- TiNb12Al3 in Pmmm: r²SCAN ε_2^inter(0.5 eV) 121, ε_2^inter(0.75 eV) 70, ε_2^inter(1 eV) 53, ε_2^inter(1.25 eV) 46, ε_2^inter(1.5 eV) 36, ε_2^inter(2 eV) 27
- Nb2W3Mo in Cmmm: r²SCAN unscreened plasma frequency 7.14 eV, v_F,rms 8.58 ×10⁵ m/s, product of resistivity and mean free path 8.80 ×10⁻¹⁶ Ω m², minimum plasma frequency 6.78 eV, largest principal plasma frequency 7.51 eV, figure of merit ρλ along the optimal transport axis 8.07 ×10⁻¹⁶ Ω m²